Calculated properties

Crystal	Symmetry	Theory	Energy offset between the first and second valence bands [eV]
AgSnSbTe3	P21/m	r²SCAN+rVV10	0.34
cubic KAt	No. 225	r²SCAN+rVV10	0.00
orthorhombic Li2NaAsS4	No. 31	DFT-r2SCAN	0.12
rhombohedral CdO	No. 160	DFT-r2SCAN	0.00